Crystal	Method	Remark	Result
R-3m SrCN2(01-12) on Cc Ga2Se3(010)	r2SCAN+rVV10 with HSE06 band edges	-	valence-band edge of SrCN2 above that of Ga2Se3 -1.13 eV; conduction-band edge of SrCN2 above that of Ga2Se3 1.22 eV
TiO2 (101) [I4_1/amd]/Y3TaO7 (100) heterojunction	r2SCAN+rVV10 with HSE06 band edges	-	valence-band edge of TiO2 above that of Y3TaO7 -0.635 eV; conduction-band edge of TiO2 above that of Y3TaO7 -2.11 eV
PbF2 (111)/Pd3P2S8 (0001) heterojunction	r2SCAN+rVV10 with HSE06 band edges	-	valence-band edge of PbF2 above that of Pd3P2S8 -0.855 eV; conduction-band edge of PbF2 above that of Pd3P2S8 2.05 eV
KF (100)/Si (100) heterojunction	r2SCAN+rVV10 with HSE06 band edges	-	valence-band edge of KF above that of Si -6.45 eV; conduction-band edge of KF above that of Si 0.839 eV
SrF2 (110)/Bi2S3 (100) heterojunction	r2SCAN+rVV10 with HSE06 band edges	-	valence-band edge of SrF2 above that of Bi2S3 -3.21 eV; conduction-band edge of SrF2 above that of Bi2S3 4.23 eV
Ge (110)/Cu2GeSe3 (010) heterojunction	r2SCAN+rVV10 with HSE06 band edges	-	valence-band edge of Ge above that of Cu2GeSe3 0.379 eV; conduction-band edge of Ge above that of Cu2GeSe3 0.566 eV
PdF4 (100)/SnO2 (101) heterojunction	r2SCAN+rVV10 with HSE06 band edges	-	valence-band edge of PdF4 above that of SnO2 -0.375 eV; conduction-band edge of PdF4 above that of SnO2 -0.272 eV
BaF2 (111)/YTaO4 (001) heterojunction, fit 2	r2SCAN+rVV10 with HSE06 band edges	-	valence-band edge of BaF2 above that of YTaO4 -1.88 eV; conduction-band edge of BaF2 above that of YTaO4 1.33 eV
KBr (100)/Li2CN2 (213) heterojunction, fit 2	r2SCAN+rVV10 with HSE06 band edges	-	valence-band edge of KBr above that of Li2CN2 -0.998 eV; conduction-band edge of KBr above that of Li2CN2 -0.400 eV
SrAu2O4 (100)/LiRhO2 (0001) heterojunction	r2SCAN+rVV10 with HSE06 band edges	-	valence-band edge of SrAu2O4 above that of LiRhO2 -0.399 eV; conduction-band edge of SrAu2O4 above that of LiRhO2 -0.653 eV
LiZnN (110)/MgB7 (010) heterojunction	r2SCAN+rVV10 with HSE06 band edges	-	valence-band edge of LiZnN above that of MgB7 0.316 eV; conduction-band edge of LiZnN above that of MgB7 0.0623 eV
Sb2Te3 (0001)/Ge2As2Te5 (0001) heterojunction	r2SCAN+rVV10 with HSE06 band edges	-	valence-band edge of Sb2Te3 above that of Ge2As2Te5 0.00249 eV; conduction-band edge of Sb2Te3 above that of Ge2As2Te5 -0.238 eV
RbF (100)/NaErS2 (10-14) heterojunction	r2SCAN+rVV10 with HSE06 band edges	4f levels left out	valence-band edge of RbF above that of NaErS2 -5.02 eV; conduction-band edge of RbF above that of NaErS2 -0.418 eV
monoclinic HfO2 (10-1)/Se (10-10) heterojunction	r2SCAN+rVV10 with HSE06 band edges	-	valence-band edge of HfO2 above that of Se -1.78 eV; conduction-band edge of HfO2 above that of Se 2.31 eV
BaO (100)/CaMg2Sb2 (0001) heterojunction	r2SCAN+rVV10 with HSE06 band edges	-	valence-band edge of BaO above that of CaMg2Sb2 -2.66 eV; conduction-band edge of BaO above that of CaMg2Sb2 -0.612 eV
Mg4Nb2O9 (0001)/hexagonal BN (0001) heterojunction	r2SCAN+rVV10 with HSE06 band edges	-	valence-band edge of Mg4Nb2O9 above that of BN 1.30 eV; conduction-band edge of Mg4Nb2O9 above that of BN 1.03 eV